Calculated properties

Calculations on an unsupported 6-cation-layer HfO2 (001) slab cleaved from the monoclinic P21/c phase (2×1 supercell, non-passivated, 1 Nb_Hf and 1 N_O in each 53 Å² cell, dopants placed in the outermost cation layer) with r2SCAN+rVV10 (remark: not checked against measurements) yield an average ECN of Nb of 4.1, a mean niobium bond length ⟨d⟩ of 1.909 Å, an average q_Bader(Nb) of 2.63 e, a mean cation-only coordination number of N of 4, a mean nitrogen bond length ⟨d⟩ of 2.120 Å and an average q_Bader(N) of -1.59 e.